DFT results

LAK on r²SCAN geometries gives a Ga atom (bonded to 4 O; 3.26 Å from the defect) at an O vacancy holding one H (charge +1; as H on metal; the missing O was bonded to 1 In and 3 Zn; nearest metals Zn at 1.8 Å, Zn at 2.0 Å, In at 2.2 Å, Zn at 2.6 Å and Ga at 3.3 Å) in amorphous-phase InGaZnO4 (remark: such values missed their lab check; a learned potential made the glass; the sign means little, as η is near 1) a C_Q(⁷¹Ga) of 10.6 MHz.